When an O atom (of a hydroxyl; neighbours Ga at 2.05 Å (which has 5 O), In at 2.20 Å (6 O), In at 2.47 Å (5 O); H at 1.000 Å; 1.0 Å from the defect) at interstitial H (charge +1; as a hydroxyl; nearest metals Ga at 2.4 Å, In at 2.6 Å, In at 2.7 Å, In at 2.9 Å and In at 3.1 Å) in indium gallium oxide (amorphous, 3 In per 1 Ga) (1 eV broadening applied, energy calibrant: measured ZnO peak) is calculated with LAK with a full core hole on r2SCAN geometries (remark: such values missed their lab check; a learned potential made the glass), the onset of the O K-edge absorption (where the cross-section reaches 0.25 Mb) is 533.35 eV, the centroid of the O K-edge absorption (over 528 to 548 eV) is 539.34 eV, the peak energy of the O K-edge absorption (1st of 3 peaks) is 535.5 eV, the peak energy of the O K-edge absorption (2nd of 3 peaks) is 538.9 eV and the peak energy of the O K-edge absorption (3rd of 3 peaks) is 544.1 eV.
We ran HSE06 hybrid DFT on the Y_Ti–N_O pair in anatase (TiO₂) (charge +1, spin 1/2, about Cs symmetry, nucleus: Ti with 5 O at 1.84 to 2.12 Å and 1 N at 1.98 Å, 1.98 Å from the atom with the most spin) and found that its isotropic ⁴⁷Ti hyperfine coupling a is 3.72 MHz, its axial ⁴⁷Ti hyperfine coupling b (A∥ = a + 2b) is 0.23 MHz, its quadrupole coupling eQVzz/h of ⁴⁷Ti is 34.3 MHz, its field-gradient asymmetry η is 0.09, its net spin on the atom (in its Voronoi cell) is -0.024 electrons and its net s spin on the atom (in its PAW sphere) is -0.002 electrons.